At the PET-OMAD-S+D3(BJ) (machine-learned potential) level, Li2Al2SSe3 in C2 shows a formation energy of -1.10 eV atom⁻¹.
According to r2SCAN, Cu3InFe2S6 in C2 (remark: not the ground state; doubtful: it includes the strain energy of another functional's geometry) has a formation energy of -0.50 eV atom⁻¹.
According to r2SCAN, ZrTiPtS6 in P3m1 (remark: doubtful: it includes the strain energy of another functional's geometry) has a formation energy of -1.25 eV atom⁻¹.
At the HSE06 level, IrBiS in P2_13 shows a formation energy of -0.41 eV atom⁻¹.
At the LDA level, WHf3Te8 in P-6m2 (remark: doubtful: it includes the strain energy of another functional's geometry) shows a formation energy of -0.47 eV atom⁻¹.
According to vdW-DF2, TiWS2Te2 in P3m1 has a formation energy of -0.63 eV atom⁻¹.
At the BEEF-vdW level, SrCu2O2 in I41/amd shows a formation energy of -1.46 eV atom⁻¹.
At the PBEsol level, MgAu3B in Pm-3m shows a formation energy of -0.02 eV atom⁻¹.